Cd4TeSSe2 [Cm], 1:1 superlattice | PET-OMat-S (machine-learned potential) | highest zone-centre vibration of the computed cell: 209.9 cm⁻¹
A-type Y2O3 [P-3m1] | PBE | highest zone-centre vibration of the computed cell: 484.6 cm⁻¹
AlGaSb2 [C222] | PET-OMat-S (machine-learned potential) | highest zone-centre vibration of the computed cell: 240.6 cm⁻¹
half-Heusler ZrNiGe [F-43m] | PBEsol | highest zone-centre vibration of the computed cell: 253.9 cm⁻¹